Computed values

## TiAl3-type Pd3In (I4/mmm), Co substituting for Pd (site 1 of 2), 1 in 24
r2SCAN meta-GGA results
DOS near EF (about ±0.4 eV): 0.445 states/eV per atom
spin polarization near the Fermi level: -10.02 %
net magnetic moment of the simulation cell (spin only): 2.142 Bohr magnetons
maximum local spin moment: 2.107 Bohr magnetons

## SrEuAu₂Zn₄Ge₂ (Amm2)
rev-vdW-DF2+U results
DOS near EF (about ±0.4 eV): 0.325 states/eV per atom
spin polarization near the Fermi level: 1.88 %
maximum local spin moment: 6.723 Bohr magnetons

## CoNiZn2 (Fm-3m), Pd substituting for Ni, 1 in 8
r2SCAN meta-GGA results
DOS near EF (about ±0.4 eV): 0.663 states/eV per atom

## BaAuAl₆ (P4/mmm)
HSE06 hybrid DFT results
DOS near EF (about ±0.4 eV): 0.217 states/eV per atom